formula; symmetry; functional; remark; formation energy [eV/atom]
BaFeNiP2; No. 22; GGA-PBEsol; -; -0.89
Zr5NbC2As2; No. 38; r²SCAN; -; -1.08
Mo5Cr3; No. 123; r²SCAN; -; 0.18
ordered Cs0.75Na0.25Te; No. 71; PET-OMAD-S (machine-learned potential); -; -0.79
MnFePt4Ga2; No. 123; r²SCAN; -; -0.59
Sr2CdSb2; Cmc21; r²SCAN; -; -1.03
La4AgPdSn8; Cm; BEEF-vdW; doubtful: it includes the strain energy of another functional's geometry; -0.61
Mg3YLu2Pd2Au; No. 38; vdW-DF-C09; doubtful: it includes the strain energy of another functional's geometry; -0.65